DFT results

- Hf₄NiAl [P4/mcc, No. 124], neutral Hf-site vacancy, 24-atom cell: r2SCAN meta-GGA mean radial displacement of the defect's first coordination shell (positive outward) -0.083 Å, greatest distance moved by any host atom 1.052 Å
- ZrSe₂ (zirconium diselenide) [P4/nmm, No. 129], substitutional Sb on the Se site (8-fold site), 1 in 16: HSE06 hybrid DFT calculated ε(lowest unoccupied) − ε(highest occupied) 0.000 eV
- B₂CS [I-42d, No. 122]: DFT-LDA CBM effective mass 0.36 mₑ
- Ga2TeS, neutral S vacancy in a sheet, 48-atom cell: DFT (PBEsol) (remark: doubtful) conduction band minimum below the vacuum level 4.12 eV
- LaZrNbN3 [P21/m]: r2SCAN meta-GGA DOS near E_F (about ±0.4 eV) 0.321 states/eV per atom
- La₂ZnSi [P2₁/m, No. 11]: r²SCAN+SOC DOS near E_F (about ±0.2 eV) 0.744 states/eV per atom
- MoNiSi [Pnma, No. 62], (100)-oriented surface, 11.9 Å film: r2SCAN meta-GGA specific surface energy 3.03 J/m2
- RbSnCl₃ (rubidium tin trichloride) [P2₁/m, No. 11], (001)-oriented surface, 7.8 Å film: OFR2 calculated lowest direct band-gap energy E_dir 4.040 eV
- AuZn₄Ga [P4/mmm, No. 123], (110)-oriented surface, 4.8 Å film: r²SCAN+SOC (remark: doubtful) DOS near E_F (about ±0.2 eV) 0.398 states/eV per atom
- ZrCoGe [Pnma], (010) surface, 7.8 Å film: PBEsol+DMFT largest long-lived d-shell local moment in the paramagnetic state 0.326 μB, maximum equal-time d-shell moment 1.472 μB, quasiparticle mass enhancement 1.272
- Cd2SnS2Se [P3m1], (11-20) surface, 4.0 Å film: WC (remark: doubtful: it includes the strain energy of another functional's geometry) specific surface energy 0.28 J/m2
- KAuCdSe₂ [P-1, No. 2], substitutional Sr on the K site, 1 in 6: HSE06 hybrid DFT (remark: doubtful: it includes the strain energy of another functional's geometry) substitutional energy 0.19 eV